Calculations on KLiTl₂Cl₈ (I4̄, tetragonal) with r2SCAN+rVV10 yield a nearest neighbours (Tl–Cl) of 2.45 Å, a nearest neighbours (Li–Cl) of 2.76 Å and a nearest neighbours (K–Cl) of 3.00 Å.
Calculations on Ca2Pd4GeSi3 (P-4m2) with DFT-r2SCAN yield a colour CIELAB (L*) of 86, a colour CIELAB (a*) of -2, a colour CIELAB (b*) of 13 and a colour CIELAB (C*) of 13.
Calculations on ScPd₄CuGa₂ (P4/mmm, tetragonal) with DFT-r2SCAN yield a bulk modulus of 155 GPa.
Calculations on LaGaPoO₆ (P3̄1c, trigonal) with DFT-r2SCAN yield a mean Bader charge (La) of 2.31 e, a mean Bader charge (Ga) of 2.01 e, a mean Bader charge (Po) of 3.01 e and a mean Bader charge (O) of -1.22 e.
Calculations on Lu₂RuRh (Fm3̄m, cubic) with DFT-r2SCAN yield an electrons per atom (filled shells, Lu 5d) of 2.1, a band centre from the Fermi level (filled shells, Lu 5d) of -2.22 eV, an electrons per atom (filled shells, Lu 4f) of 14, a band centre from the Fermi level (filled shells, Lu 4f) of -3.90 eV, an electrons per atom (filled shells, Ru 4d) of 7.5 and a band centre from the Fermi level (filled shells, Ru 4d) of -1.56 eV.
With r2SCAN+rVV10, we obtain for C2H16B9N (P21) a field gradient Vzz (N) of -2.19 ×10²¹ V/m², a field gradient's asymmetry (N) of 0.03, a quadrupole coupling size (N) of 1.08 MHz and a highest NQR line (N) of 0.818 MHz.
Calculations on In₅Te₃ (Cmcm, orthorhombic) with r2SCAN+rVV10 yield a mean Bader charge (In) of 0.45 e and a mean Bader charge (Te) of -0.75 e.
Calculations on Ba2In2Al (C2/m) with DFT-r2SCAN yield an elastic constant (C46) of 3.6 GPa.
With DFT-r2SCAN, we obtain for Rh₅IrZn₆ (Cmmm, orthorhombic) a formation energy of -0.39 eV per atom.
With DFT-HSE06, we obtain for C₂₄H₂₂Cl₂N₄O₆ (P1̄, triclinic) a calculated band gap of 2.40 eV.
Calculations on Yb2MgRuO6 (R-3) with DFT-r2SCAN yield a hole mass (in the ab plane) of 43 m_e and a hole mass (along c) of 29 m_e.
With r2SCAN shifted to the HSE06 gap, we obtain for Tl₂CuZnF₆ (I4/mmm, tetragonal) an onset of direct absorption at 1 per μm of 3.63 eV, a calculated onset above band gap of 0.00 eV, an onset of direct absorption at 10 per μm of 4.70 eV, a direct absorption at 589 nm of 0.00 per μm and an efficiency of an ideal solar cell 0.5 μm thick by direct absorption of 0.7 %.
With DFT-r2SCAN, we obtain for LiLa4AuO8 (Cmmm) a bulk modulus of 124 GPa.
Calculations on InGa₂Sn (P4/mmm, tetragonal) with DFT-r2SCAN yield a width of hyperbolic range of 0.00 eV and a mean interband ε2 from 800 to 2500 nm of 60.
Calculations on NbAgZn₂ (P4/mmm, tetragonal) with DFT-r2SCAN yield a field gradient Vzz (Zn) of -1.71 ×10²¹ V/m², a field gradient's asymmetry (Zn) of 0.00, a quadrupole coupling size (Zn) of 5.05 MHz and a highest NQR line (Zn) of 1.51 MHz.
Calculations on Hf2ZrSi (Cmcm) with DFT-r2SCAN yield a states at Fermi level with spin-orbit coupling of 0.72 per eV per atom and a cohesive energy with spin-orbit coupling of 6.11 eV/atom.